Computed values

According to r2SCAN+rVV10, a surface Mo atom (bonded to 10 Mo, and to F of the adsorbate; 0.2 Å above the adsorbate-free surface's top heavy atom; one of 3 alike) beside intact adsorbed TiF4 on bare Mo(110) slab (adsorption density 0.89 nm⁻²) has a shortest bond length Mo-Mo of 2.67 Å, a longest bond length Mo-Mo of 3.21 Å and a bond length Mo-F (to the adsorbate) of 2.12 Å.